{"formula": "a-Zr0.6Ge0.4O2/4H-SiC interface", "xc": "r²SCAN", "remark": "a learned potential made the glass", "insulator mass density ρ [g/cm3]": 4.411, "ε_inf (insulator)": 3.537}